Simulation summary

At the rev-vdW-DF2 level, Si3H8(a) → SiH3SiHSiH3(a) + H(a) on Si-terminated TaSi2(10-12) predosed to a coverage of 6.5 I atoms/nm² (1.53 nm² cell) (remark: not checked against measurements; the surface itself rearranges; an adsorbed state may be short-lived; it may split as it lands; the layer rearranges into a higher form than its reference, and a lower one may exist; an adsorbate has partly split; the search may have missed a lower arrangement of the layer) shows a reaction energy at infinite separation of the adsorbed species of 0.74 eV. According to RPBE//rev-vdW-DF2, the loss of one H atom from adsorbed CH3OH to the Ir(111) surface, leaving CH2OH* and H*, at a chlorine precoverage of 7.8 atoms per nm² (1.03 nm² cell) (remark: not checked against measurements; the layer rearranges into a higher form than its reference, and a lower one may exist; the search may have missed a lower arrangement of the layer) has a reaction energy at infinite separation of the adsorbed species of 0.75 eV. At the DD-PBE0 level, the F-for-O substitution in amorphous In-Ga oxide with 1 In to every 2 Ga (mean over sites, Fermi level at the conduction band minimum, against ½F2 and ½O2) (remark: a learned potential made the glass; not checked against measurements; some sites trap no further electrons) shows an E^f (q = +1) of -0.07 eV. According to HSE06 on r2SCAN geometries, Be_i at the 30° Ga-core Shockley partial in GaAs in F-43m, no. 216 (Burgers vector 1/6⟨112⟩, line along ⟨110⟩, glide plane (111), core structure: glide set, with its core atoms paired along the line, one defect per 16.0 Å of line) (remark: not checked against measurements) has an equilibrium charge state q at the dislocation core for EF = E_VBM + Eg/2 of 2 e, an equilibrium charge state q in the bulk for EF = E_VBM + Eg/2 of 2 e and an ε(+2/0) − E_VBM in the bulk of 0.76 eV. According to rev-vdW-DF2//PBE0-D3(BJ), the gas-phase reaction CF2C(OH)CHC(CF3)OH → CF3C(O)CHC(CF2)OH + H (remark: not checked against measurements) has a reaction enthalpy at 298 K of 272.6 kJ mol⁻¹. According to DD-r2SCAN, Ta substituting for Zr neighboring Ca substituting for Zr in m-ZrO2 (in its lowest form at each charge) (remark: the supercell may bias an open shell's anisotropy; not checked against measurements) has a dE_f/dε_∥ ((001) biaxial strain, tension positive, charge state -2, EF = E_VBM) of -161 meV/% and a strain sensitivity of the charged-state formation energy at the VBM, q = -2, uniaxial tensile stress along [100], signed per unit tensile strain of -117 meV/%. At the CCSD(T)//ωB97X-D3(BJ) level, the gas-phase dissociative electron attachment e⁻ + Htriaz → (CH3)2CHNN + NHiPr⁻ (parent molecule: 1,3-diisopropyltriazene) (remark: not checked against measurements) shows a thermochemical threshold Eth(0 K) of 1.21 eV. At the rev-vdW-DF2 level, the dissociation of adsorbed N2H4 into 2 adsorbed NH2 on Ru(10-15) at a Cp precoverage of 1.8 nm⁻² (1.69 nm² cell) (remark: this method missed its lab check on clean surfaces' barriers; the clean surface's cell may differ in width) shows a TS energy shift, covered minus clean surface, gas-referenced of 0.23 eV. According to r2SCAN+rVV10//rev-vdW-DF2, the reaction Cu(hfac)(cod)* → Cu(CF3C(O)CC(CF3)O)(cod)* + H* on Al/Cu-terminated θ-CuAl2(101) (cod: 1,5-cyclooctadiene, hfac: hexafluoroacetylacetonate) (remark: the same calculation in rev-vdW-DF2 missed its lab check; the surface itself rearranges; the barrier may be too low, as DFT didn't follow the whole path; a much lower path may exist; it probably has a faster way to split) has a forward activation barrier from the adsorbed reactant of 2.22 eV and an Ea,app (from the gas-phase reactant) of -0.62 eV. At the r2SCAN+rVV10 level, the ligand transfer F* + AlCl3 → Cl* + AlFCl2, which hands Cl to a top Hf atom (originally bonded to 5 F and 1 O) on amorphous HfO2 with 6.7 F per nm² (1.19 nm² cell) (remark: one patch of a glass that a learned potential made; the surface is metastable, as it has a lower form) shows a ΔZPE_ads (before reaction) of 0.05 eV and a zero-point correction to ΔEr, non-interacting reactants to non-interacting products of 0.00 eV. According to BEEF-vdW on rev-vdW-DF2 geometries, an ordered monolayer of the carboxylic acid C7H5F9O2 (R-COOH → RCOO* + H*, R = 1H,1H,2H,2H-perfluorohexyl, H* on a surface anion) on bare wurtzite ZnO(10-10) (2.98 molecules per nm², 1 per cell) (remark: not checked against measurements) has a monolayer formation energy per molecule from the uncoated substrate and the vapor (negative values favorable) of -2.74 eV. At the LAK on r2SCAN geometries level, an O atom (bonded to 2 Ga and 1 Zn at 1.82 to 1.93 Å) in non-crystalline Ga-Zn oxide of metal composition Ga:Zn = 5:1 (defect-free, quenched sample 3) (remark: such values missed their lab check; a learned potential made the glass) shows a ¹⁷O quadrupolar coupling constant C_Q of 5.14 MHz. According to TASK on r2SCAN+rVV10 geometries, a zero-bias junction of FE ZrO2(001) (Pca2_1) with Ti-terminated TiB2(0001) on both sides (8 cation planes thick, AlB2-type TiB2 strained to fit the film, abrupt single-domain model, polarization counted from cubic fluorite) (remark: the same calculation in r2SCAN+rVV10 missed its lab check; includes any change in the interface's bonding) has a Φn(P away from electrode) − Φn(P toward electrode) of 0.46 eV. According to HSE06, a C atom (bonded to 1 H at 1.11 Å and 3 Si at 1.86 to 1.90 Å; bonded to the added H; 1.1 Å into the 4H-SiC from the interface at the C face (000-1) of 4H-SiC) at interstitial H (charge 0; spin moment 1 μB; 2.1 Å into the 4H-SiC from the interface at the C face (000-1) of 4H-SiC) in a stack of nitrided SiO2 film on the polar 4H-SiC surfaces (remark: one small model of the interface) has a carbon partial atomic charge (IAO scheme, ground state) of -1.02 e. At the ωB97M-V//ωB97X-D3(BJ) level, the gas-phase protolysis Pt(CH3)2CpI + HI → Pt(CH3)CpI2 + CH4 (remark: this method missed its lab check on activation energies) shows an enthalpy change at 298 K from the separated reactants to the singlet activated complex of step 2 of 2 of 100.7 kJ mol⁻¹. According to rev-vdW-DF2//r2SCAN+rVV10, low-quartz SiO2(0001), initially bare with surface Si-O-Si linkages, after 4.9 O per square nanometer are each substituted with 2 Cl (1.44 nm² cell) (remark: a rebuilt layer, which a real surface needn't reach) has a shift of the vacuum level from the unmodified surface, relative to the potential deep in the slab of 0.04 eV. According to LDA on r2SCAN+rVV10 geometries, a Pca2_1 ZrO2 (001) slab in vacuum (6 cation layers) (polar axis c, 1×2 cell, with 2 × (OH⁻ added on the positive face and H⁺ added on the negative face), doped with 2 Lu for Zr and 1 O vacancy per 53 Å² cell, dopants in the middle layers) (remark: not checked against measurements; the doped film is only metastable; includes a rearrangement of a face; sensitive to the arrangement of H; its sign can depend on which middle layer the dopants took) has a vacuum-level offset of the doped film minus that of the undoped film (positively polarized surface relative to negatively polarized surface) of -1.32 eV. At the PBEsol on HSE06 geometries level, the H interstitial neighboring Y substituting for Hf in HfSiO4 in I41/amd, no. 141 (charge +1, spin 1/2, about C1 symmetry, nucleus: Hf with 8 O at 2.05 to 2.30 Å, 2.18 Å from the atom with the most spin) shows an atomic spin population (Voronoi partitioning) of -0.007 electrons. At the r2SCAN+rVV10 level, MgCp2 adsorbed on bare Mo(110) (coverage 0.89 per nm², intact) (remark: this method missed its lab check; partly dissociated, with a bond stretched by over 18%) shows an E_slab+ads − E_slab − E_ads,free of -3.43 eV. According to r2SCAN-D4/SMD//B3LYP-D4 with 12 explicit outer waters, the aqueous equilibrium [CeF3(H2O)5]⁺ ⇌ [CeF3(OH)(H2O)3] + H2O + H⁺ (remark: the same calculation in ωB97M-V/SMD missed its lab check; the method's mean absolute error on like measurements is 2.6 log units) has a pK_a at 25 °C of 1.7. At the r2SCAN level, interstitial Ga neighboring In substituting for Ga in wurtzite GaN in P63mc, no. 186 (charge +1) shows a net atomic charge from Bader analysis for one N atom 0.2 Å from the center of the defect of -1.64 e, a net atomic charge from Bader analysis for one Ga atom 1.9 Å from the center of the defect of 1.57 e, a net Bader charge of one gallium atom located 2.1 Å from the center of the defect, for the lower-valued of 2 kinds of site there of 0.81 e, an average Bader charge of 2 Ga atoms 2.1 Å from the defect center (higher-valued of 2 types at that distance) of 1.60 e, a net atomic charge from Bader analysis for one N atom 3.0 Å from the center of the defect of -1.64 e and an average net Bader charge of 2 nitrogen atoms at a distance of 3.2 Å from the defect centre of -1.62 e. According to TASK, a Ge dangling bond back-bonded to three O atoms near the GeO2/Ge(111) interface (5.9 Å into the amorphous GeO2 from interface 2) (remark: one site in one model; its depth differs with its charge; the same calculation in HSE06 missed its lab check) has a (+1/0) charge transition level above the Ge VBM of 0.09 eV. At the HSE06 level, Zn substituting for Al neighboring F substituting for O in α-Al2O3 in R-3c, no. 167 (in its lowest form at each charge) (remark: the supercell may bias an open shell's anisotropy; it may have changed its form; not checked against measurements) shows a defect level E(+1/0) − Ev, (001) biaxial strain of -2% of 0.531 eV. According to r2SCAN, CuI in F-43m, no. 216 (in tension along [111], other stresses relaxed) has a lateral strain ε_lat normal to the plane containing the load axis and [1-10] at 13.8% longitudinal tensile strain of -2.7 %, a lateral strain ε_lat normal to the plane containing the load axis and [1-10] at 14.4% longitudinal tensile strain of -2.6 % and a lateral strain ε_lat normal to the plane containing the load axis and [1-10] at 15% longitudinal tensile strain of 0.9 %. At the r2SCAN level, the 11 O atoms (those within 4 Å of the defect) at an O vacancy holding one H (charge -1; as H on metal; the missing O was bonded to 3 Ga; nearest metals Ga at 1.9 Å, Ga at 2.1 Å, Ga at 2.2 Å, Ga at 3.2 Å and Ga at 3.3 Å) in non-crystalline In-Ga oxide of metal composition In:Ga = 1:5 (remark: not checked against measurements; a learned potential made the glass; metals trap two of the electrons, and in HSE06 such forms are almost never as stable as charge +1; without the cell's charged background, about 0.2 eV higher per unit of positive charge) shows an average initial-state O 1s BE shift vs. the same atoms in the defect-free cell of -0.07 eV. At the r2SCAN level, GaAs (F-43m) with 6.25% of the Ga atoms replaced by Ca (1.4×10²¹ cm⁻³) (periodic array of neutral dopants, at the undoped r2SCAN lattice, no spin-orbit coupling) (remark: the same calculation in HSE06 missed its lab check) shows a shift of the absorption onset to higher energy on adding as many holes to the rigid bands of the undoped host of 0.641 eV, an optical effective mass m*_opt (undoped host, rigid bands, same hole concentration) of 0.435 mₑ and an unscreened intraband plasma energy ħω_p of the dopant-free host with the Fermi level rigidly shifted to the same hole density of 2.09 eV. At the r2SCAN+rVV10 level, the reaction O-H* + Sn(NMe2)4 → O-Sn(NMe2)3* + HNMe2 (first ligand exchange) on hydroxylated anatase TiO2(001) surface with a terminal OH density of 4.7 nm⁻² (1.28 nm² cell) (remark: the saddle covers only a later part of the step) shows a transition-state interatomic distance of the H–N bond made in the reaction of 1.03 Å, a transition-state interatomic distance of the Sn–O bond made in the reaction of 3.26 Å, a R(O-H) in the transition-state geometry, bond broken of 1.81 Å, a R(Sn-N) in the transition-state geometry, bond broken of 2.20 Å and a lower bound on the TS imaginary frequency of 353 cm-1. At the PBEsol level, TiO2 (rutile phase, 16-f.u. supercell, 1 Ti replaced with C) (stress-free, space group Cm, the ideal rutile cell's axes a ≤ b) (remark: not checked against measurements; the cell is polar, so this may be a frozen ferroelectric's response; undoped rutile TiO2 comes out much too soft; includes local shifts around the defects) shows an ionic contribution to the polarization based on formal charges of 22.5 μC cm⁻². At the LAK on r2SCAN geometries level, an In atom (bonded to 5 O; 3.48 Å from the defect) at interstitial H (charge +1; as a hydroxyl; nearest metals In at 2.7 Å, In at 2.7 Å, In at 2.8 Å, Ga at 3.1 Å and In at 3.5 Å) in amorphous In-Ga oxide (In:Ga = 3:1) (remark: such values missed their lab check, which had only other elements; a learned potential made the glass) shows a ¹¹⁵In C_Q of -172 MHz. At the HSE06 on r2SCAN geometries level, an O atom (bonded to 2 In, 1 Ga and 1 Zn; 3.25 Å from the defect) at an O vacancy (charge 0; the missing O was bonded to 1 In and 3 Zn; nearest metals In at 1.8 Å, Zn at 1.9 Å, Zn at 2.1 Å, Zn at 2.7 Å and Zn at 3.7 Å) in amorphous indium gallium zinc oxide with an atomic ratio of In:Ga:Zn = 5:1:6 (remark: such values missed their lab check; a learned potential made the glass) shows a ¹⁷O quadrupolar coupling constant C_Q of 2.74 MHz. At the r2SCAN+rVV10 level, ZrO2:(V,N) in the polar Pca2₁ phase, 12.5% cation-site V and 6.25% anion-site N (stress-free, one quasi-random Zr28V4O60N4 cell, uniform polarization reversal with the polar and spacer layers swapping roles) (remark: the polar phase is strongly distorted; a more distorted form of the stress-free polar phase is lower) shows an average displacement of the anions with respect to the cations of 0.328 Å and an effective charge per anion over the polarisation reversal path of -1.99 e. At the transition-state theory with Eckart tunneling on r2SCAN-D4//ωB97X-D3(BJ) level, the gas-phase reaction BBr(NH2)2 + NH3 → B(NH2)3 + HBr (remark: the same calculation in ωB97M-V missed its lab check on rates) shows a common logarithm of the high-pressure limiting rate coefficient in cm³ molecule⁻¹ s⁻¹ at 100 °C of -15.6, a common logarithm of the high-pressure limiting rate coefficient in cm³ molecule⁻¹ s⁻¹ at 200 °C of -15.1, a common logarithm of the high-pressure limiting rate coefficient in cm³ molecule⁻¹ s⁻¹ at 300 °C of -14.8 and a common logarithm of the high-pressure limiting rate coefficient in cm³ molecule⁻¹ s⁻¹ at 400 °C of -14.6.